formula & symmetry & theory & DOS within ~0.4 eV of EF [states/eV per atom] \\
\hline
HfTa2SnSe8 & P2/m & r²SCAN & 0.213 \\